First-principles data

Compound & Case & Method & Remark & Result \\
\hline
amorphous HfO$_{2}$ surface bearing 6.7 OH groups per nm² & reaction O-[C6H11]* + HfCp(NMe2)3 → O-Hf(C5H5)(NMe2)2* + [C6H11]NMe2 (HfCp(NMe2)3 = (cyclopentadienyl)tris(dimethylamido)hafnium) at a full inhibitor layer of 3-hexyne (bound by hexyne + H* → C6H11*; 2.5 per nm²), 1.19 nm² surface unit cell & r2SCAN+rVV10 & not checked against measurements; a higher saddle may lie on the way; an unconfirmed saddle; one patch of a glass that a learned potential made & saddle-point energy relative to the isolated reactants 1.51 eV; activation barrier from the adsorbed state 2.28 eV \\
amorphous Si3N4 with 4.3 NH2 and 4.3 NH per nm² & reaction N-H* + WCl5 → N-WCl4* + HCl at a full inhibitor layer of acetic acid (bound by AcOH + NH2* → C2H3O2* + NH3; 4.3 per nm²), less one molecule per cell,, 1.16 nm² cell & r2SCAN+rVV10 & not checked against measurements; an unconfirmed saddle; its edge-sharing tetrahedra may be unusually reactive; one patch of a glass that a learned potential made; the slab has a lower form & saddle-point energy relative to the isolated reactants 0.17 eV; activation barrier from the adsorbed state 1.49 eV; E$_{TS}$(inhibited) − E$_{TS}$(uninhibited), each at its best site 1.61 eV \\
clean TiSi$_{2}$(001) with the C54 structure & reaction MoCp2H2 → MoH(C5H5)2* + H* (MoCp2H2 = bis(cyclopentadienyl)dihydridomolybdenum), 1.57 nm² surface unit cell & r2SCAN+rVV10 & this method missed its lab check on barriers; a higher saddle may lie on the way; the slab has a lower form & saddle-point energy relative to the isolated reactants -1.87 eV \\
amorphous InGaZnO$_{4}$ surface bearing 6.9 OH groups per nm² & reaction [C4H9S]* + Hf(NMe2)4 → NMe2* + [C4H9S]Hf(NMe2)3 (Hf(NMe2)4 = tetrakis(dimethylamido)hafnium) at a full inhibitor layer of butanethiol (bound by BuSH + OH* → C4H9S* + H2O; 5.2 per nm²), 1.16 nm² surface unit cell & optB88-vdW//r2SCAN+rVV10 & not checked against measurements; a higher saddle may lie on the way; from a constrained structure, not a true saddle; one patch of a glass that a learned potential made; the slab has a lower form & saddle-point energy relative to the isolated reactants 1.30 eV; activation barrier from the adsorbed state 2.33 eV \\
amorphous Al$_{2}$O$_{3}$ surface bearing 7.2 OH groups per nm² & reaction [C2F3O2]* + MoO2Cl2 → Cl* + [C2F3O2]MoO2Cl* at a full inhibitor layer of CF3COOH (bound by CF3COOH + OH* → C2O2F3* + H2O; 3.6 per nm²), less one molecule per cell,, 1.11 nm² surface unit cell & r2SCAN+rVV10 & not checked against measurements; one patch of a glass that a learned potential made; the slab has a lower form & saddle-point energy relative to the isolated reactants 0.46 eV; activation barrier from the adsorbed state 1.66 eV \\
TiN(111) with a full monolayer of O at the next-layer N lattice sites and 1/3 ML H bonded to O & reaction [C5H13O2Si]* + Ru(tmm)(CO)3 → [C5H13O2Si]Ru(tmm)(CO)2* + CO (Ru(tmm)(CO)3 = tricarbonyl(trimethylenemethane)ruthenium) at a full inhibitor layer of trimethoxy(propyl)silane (bound by Si(nPr)(OMe)3 + H* → SiC5H13O2* + CH4O; 1.8 per nm²), less one molecule per cell,, 1.62 nm² surface unit cell & rev-vdW-DF2//r2SCAN+rVV10 & not checked against measurements & saddle-point energy relative to the isolated reactants 1.21 eV; activation barrier from the adsorbed state 1.89 eV; reaction energy to the adsorbed products, relative to the separated reactants 0.94 eV; ΔE$_{r}$ for non-interacting reactants going to non-interacting products 1.19 eV \\
amorphous SiO$_{2}$ surface bearing 4.1 OH groups per nm² & reaction [C5H13O2Si]* + Ru(dmbd)(CO)3 → [C5H13O2Si]Ru(dmbd)(CO)2* + CO (Ru(dmbd)(CO)3 = tricarbonyl(2,3-dimethylbutadiene)ruthenium) at a full inhibitor layer of trimethoxy(propyl)silane (bound by Si(nPr)(OMe)3 + H* → SiC5H13O2* + CH4O; 2.8 per nm²), less one molecule per cell,, 1.45 nm² surface unit cell & HSE06-D3(BJ)//r2SCAN+rVV10 & not checked against measurements; an unconfirmed saddle; one patch of a glass that a learned potential made; the slab has a lower form & saddle-point energy relative to the isolated reactants 1.20 eV; activation barrier from the adsorbed state 2.12 eV \\
hydroxylated m-ZrO$_{2}$(-111), bridging OH coverage 4.5 nm⁻² & reaction OH* + aniline → NHPh* + H2O, 1.33 nm² surface unit cell & optB88-vdW//r2SCAN+rVV10 & r2SCAN+rVV10 missed its lab check on barriers & saddle-point energy relative to the isolated reactants -1.12 eV \\